ωB97M-V//ωB97X-D3(BJ) predicts that gaseous W(CO)4(PF3) (name: tetracarbonyl(trifluorophosphine)tungsten) has a ΔE for cation relaxation from the neutral equilibrium structure of -0.29 eV and an energy change of the anion on relaxation from the neutral geometry of -0.25 eV.

harmonic transition-state theory on rev-vdW-DF2 predicts that the reaction Ir(MeCp)(cod)* + O* → Ir(MeCp)* + cyclo[CH(O)CH2CH2CHCHCH2CH2CH]* on Ir(211) (cod: 1,5-cyclooctadiene) (remark: this method missed its lab check on barriers; a much lower path may exist) has a base-10 logarithm of the per-site forward rate constant in s⁻¹ at 200 °C and unit coverages of -18.1, a base-10 logarithm of the per-site forward rate constant in s⁻¹ at 300 °C and unit coverages of -12.4, a base-10 logarithm of the per-site forward rate constant in s⁻¹ at 400 °C and unit coverages of -8.3 and a log10 k_b (s⁻¹ per site, unit coverages) at 300 °C of -17.0.

PBEsol gives the Si-terminated fluorite NiSi2(111) / 4 atomic planes of bcc Ta(110) / Si-terminated fluorite NiSi2(111) junction (listed from the bottom up, matched at 5:8:5 surface cells, strained by up to 1.2%, each crystal's close-packed rows turned from the last one's by 25° then 25°, the two leads aligned) (remark: the same calculation in r2SCAN missed its lab check; an idealized interface) a W_ad of the Ta/upper NiSi2 interface of 3.43 J/m^2.

PBEsol ΔSCF on r²SCAN geometries predicts that a silicon dopant on a gallium site next to a carbon dopant on an oxygen site (Si_Ga–C_O) in beta-Ga2O3 (C2/m) (charge -1, on the O site with 4 Ga at 1.87 to 2.07 Å and the Ga site with 4 O at 1.84 to 1.87 Å, atom: Ga with 1 C at 1.95 Å and 5 O at 1.97 to 2.24 Å, 2.0 Å from the defect) (remark: such values missed their lab check, which had only other elements) has a ΔE_B(Ga 2p) relative to the same site in the perfect lattice of -1.10 eV and a Ga 2p core-level binding energy shift relative to the average over Ga sites in the perfect crystal of -1.17 eV.

r²SCAN+rVV10 predicts that the etch step (*N)2SiF2 + H2O(g) → (*N)SiF2(OH) + *NH (H2O breaking the Si-N back bond; once the site has reacted with 1 HF) on NH2/NH-terminated a-Si3N4 (4.3 NH2 nm⁻², 4.3 NH nm⁻²) (1.16 nm² slab cell, reaction at the Si with starting bonds of 1.59 and 1.61 Å to F and 1.73 and 1.75 Å to N, of which the 1.73 Å one is cleaved) (remark: not checked against measurements; its edge-sharing tetrahedra may be unusually reactive; one patch of a glass that a learned potential made; one site of one small amorphous model; the surface is metastable, as it has a lower form) has an energy change on forming the product from the separated reactants of 0.66 eV.

HSE06 gives Cu on Sn's site in rutile SnO2 (P42/mnm) (in its lowest form at each charge) (remark: the supercell may bias an open shell's anisotropy; not checked against measurements) a linear strain dependence of the formation energy under in-plane biaxial tension on (001), defect charge -1, Fermi level pinned at the valence band edge of 49 meV/% and a dE_f/dε (uniaxial stress ∥ [100], tensile ε > 0, q = -1, E_F = E_VBM) of 10 meV/%.

LAK on r²SCAN geometries predicts that heavily Nb-doped ZnO (P6₃mc) at a doping level of 8.8×10²⁰ cm⁻³ (2.08% of Zn replaced) (periodic array of neutral dopants, at the undoped r2SCAN lattice, site symmetry m, no spin-orbit coupling) (remark: not checked against measurements; another form is close in energy, and other methods may prefer it) has a root-mean-square matrix element for electron scattering by dopants, multiplied by the cell volume, at wavevector transfer 0.60 Å⁻¹ and 1.05 eV from the band edge of 21 eV Å³.

r2SCAN predicts that a Zn atom (bonded to 4 O; 3.65 Å from the defect) at an O vacancy holding one H (charge -1; as H on metal; the missing O was bonded to 2 Ga and 1 Zn; nearest metals Zn at 1.4 Å, Ga at 1.4 Å, Ga at 2.0 Å, Zn at 3.4 Å and Zn at 3.7 Å) in a-InGaZnO4 (cooling rate 3 K/ps) (remark: such values missed their lab check; a learned potential made the glass; it may ionize in a larger cell; metals trap two of the electrons, and in HSE06 such forms are almost never as stable as charge +1) has a ⁶⁷Zn NMR quadrupolar coupling parameter C_Q of 27.6 MHz and a quadrupolar asymmetry parameter η_Q of 0.82.

HSE06-D3//r²SCAN+rVV10 gives HfCl4 adsorbate on a substrate-free WS2 monolayer (non-dissociative adsorption, θ = 0.72 nm⁻²) (remark: not checked against measurements) a binding energy to the surface (negative if bound) of -0.79 eV.

r²SCAN+rVV10 predicts that polar orthorhombic ZrO2 (space group Pca2_1) with 12.5% of the cations replaced by Ga and 6.25% of the anions replaced by F (stress-free, one Zr28Ga4O60F4 SQS, monodomain, 1 = long axis, 3 = polarization direction with fluorite as the nonpolar reference) (remark: functionals disagree widely) has a clamped-ion term e33^(0) of 0.50 C/m² and a relaxed-ion minus clamped-ion piezoelectric constant e33 of -2.05 C/m².

PBEsol on r²SCAN+rVV10 geometries gives a rutile TiO2 supercell (16 formula units) containing 1 oxygen vacancy and 2 Al substituting for Ti (most stable configuration found, (101)-oriented film, -1% in-plane biaxial strain, P1 symmetry, axes of the ideal rutile cell) (remark: not checked against measurements; the rutile cell can't hold a distortion that may lower it; for one orientation of the dopants) a mean Born dynamical charge of aluminum in the a direction of 3.92 e, an average Al Born charge Z* parallel to b of 3.91 e, an average Born effective charge of Al along the c axis of 3.47 e, a mean Born dynamical charge of titanium in the a direction of 5.58 e, an average Ti Born charge Z* parallel to b of 5.54 e and an average Born effective charge of Ti along the c axis of 7.09 e.

harmonic transition-state theory on optB88-vdW//rev-vdW-DF2 gives the reaction C2H5* → CH3* + CH2* on Ni-terminated δ-Ni2Si(100) (axes b < a < c) (remark: the same calculation in rev-vdW-DF2 missed its lab check on barriers) a log10(k_1/s⁻¹), forward step, T = 200 °C of 2.8, a log10(k_1/s⁻¹), forward step, T = 300 °C of 4.7, a log10(k_1/s⁻¹), forward step, T = 400 °C of 6.0 and a log10 k_b (s⁻¹ per site, unit coverages) at 300 °C of 7.9.

B2GP-PLYP-D3(BJ)//ωB97X-D3(BJ) gives the gas-phase dissociative electron attachment e⁻ + Rh(NMe2)2 → Rh(NMe2) + NMe2⁻ (remark: not checked against measurements) a 0 K thermochemical threshold energy of 2.43 eV.

PBE0-D3(BJ)//ωB97X-D3(BJ) predicts that the gas-phase dissociation Ir(EtCp)(C2H4)2 → Ir(C2H4)2 + EtCp (remark: not checked against measurements) has a BDE at 0 K of 3.78 eV.

RPBE//r²SCAN+rVV10 gives a neutral In atom on Ga's site in clean GaAs(001)-β2(2×4) (2.55 nm² cell) (remark: r2SCAN+rVV10 missed its lab check) a segregation energy from the sixth atomic layer to the second atomic layer (a fourfold site) (negative if favourable) of -0.19 eV, a segregation energy from the sixth atomic layer to the second atomic layer (a threefold site) (negative if favourable) of -0.14 eV and a segregation energy to the 4th atomic layer from the 6th (negative = energetically favored) of -0.14 eV.

PBEsol predicts that a rutile TiO2 supercell (8 formula units) containing 1 oxygen vacancy and 1 Mg substituting for Ti (lowest-energy configuration found, (001) film under -2% biaxial strain, space group Cm, ideal rutile axes with a ≤ b, single domain at 0 K and constant strain) (remark: the same calculation in r2SCAN+rVV10 missed its lab check; the cell is polar, so this may be a frozen ferroelectric's response; undoped rutile TiO2 comes out much too soft) has a Tr(ε_static)/3 of 94.7, a static out-of-plane permittivity of 106, a static dielectric tensor component ε_aa of 89.2, a static dielectric constant along b of 89.2 and a c-axis static dielectric constant of 106.

rev-vdW-DF2 on r²SCAN+rVV10 geometries predicts that the reaction Si-CH3 + H2S → Si-SH + CH4 of one molecule with one Si-CH3 bond in amorphous Si36N22C28H54 (SiCN:H, [H] = 39 at.%) (one bond chosen for a low TS, 1.88 Å long, coordination 1 N + 3 C at the attacked Si and 3 H + 1 Si at the leaving C, angles to the bond at that C 106°, 112°, 116°) (remark: barely checked against measurements; the glass is a bond-switching model; probably about 0.2 eV too low, to judge by coupled cluster on molecules) has an energy of the activated complex relative to the free gas and the bare glass of 1.49 eV and a reaction barrier measured from the molecule's most stable state beside the bond of 1.87 eV.

transition-state theory on ωB97M-V//r²SCAN+rVV10 with a CCSD(T) cluster correction gives the reaction SiCl2(g) + Cl* → SiCl3* (insertion in a surface bond) at a surface Si atom on Cl-covered Si(001)-2×1, with one C atom just under the site (cell cross-section 2.36 nm² parallel to the surface) (remark: not checked against measurements) a log₁₀ of the rate of crossing the barrier from the gas, per free site, in s⁻¹, at p = 1 Torr and T = 400 °C of -0.9, a log₁₀ of the rate of crossing the barrier from the gas, per free site, in s⁻¹, at p = 1 Torr and T = 600 °C of -0.4, a log₁₀ of the rate of crossing the barrier from the gas, per free site, in s⁻¹, at p = 1 Torr and T = 800 °C of -0.1, a log₁₀ of the rate of crossing the barrier from the gas, per free site, in s⁻¹, at p = 1 Torr and T = 1000 °C of 0.2, a log10(k/s⁻¹) from the adsorbed state at 400 °C of 7.8 and a log10(k/s⁻¹) from the adsorbed state at 600 °C of 8.6.

RPBE//rev-vdW-DF2 predicts that the bond scission of adsorbed BHF that gives BF* and H* on rhodium (211) (remark: the saddle is mainly another motion than the bond's breaking) has a forward activation barrier from the adsorbed reactant of 0.00 eV.

LDA predicts that wurtzite Al0.75Sc0.25N co-doped with Be on 4.17% of cation sites and O on 4.17% of anion sites (σ = 0, single SQS configuration, Al34Sc12Be2N46O2) (remark: the same calculation in r2SCAN+rVV10 missed its lab check) has an ε_∞,⊥ of 5.06 and an ε∞ (E ∥ c) of 5.34.

ωB97X-D3(BJ) gives gaseous CoCp(CO)(NH3) (name: ammine(carbonyl)(cyclopentadienyl)cobalt) (remark: a ground state's spin is unsure) a ZPE correction of 3.510 eV.

ωB97M-V//ωB97X-D3(BJ) predicts that gaseous SbS (name: antimony monosulfide) (remark: not checked against measurements) has an ionisation energy (vertical) of 7.79 eV, an adiabatic IP of 7.74 eV, a VEA of 1.62 eV, an adiabatic electron affinity (AEA) of 1.76 eV and a vertical detachment energy (VDE) of the anion of 1.84 eV.

ωB97M-V/SMD//B3LYP-D4 with no outer waters gives aqueous [NbOF(OH)2(H2O)2] (distorted octahedral, singlet) an IAO charge on Nb of 1.86 e, an IAO atomic charge of the fluorine ligand of -0.59 e, an average OH ligand charge (IAO) of -0.43 e, a q_IAO(O_oxo) of -0.69 e, a mean q_IAO per H₂O ligand of 0.14 e and a most positive H atomic charge (IAO) of 0.439 e.

r2SCAN predicts that interstitial N in TaC (Fm-3m) (most stable site, N next to 1 C) has a Bader charge on N of -1.52 e and a QTAIM atomic basin volume of N of 8.1 Å^3.